formula, symmetry, system, theory, average volume per atom [A^3/atom]
SrCdCu4O6, No. 25, +3.6% biaxial strain in the (001) plane, r2SCAN, 12.9